Calculated properties

Within r2SCAN+rVV10, boron-doped anatase TiO2 (16 f.u. cell, 3 Ti → B, 1 additional B inserted interstitially) (lowest arrangement found, stress-free, space group P1) (remark: not checked against measurements) is found to have an effective coordination number of B of 3.2 and a Δr_max(O) from the ideal site of 0.89 Å.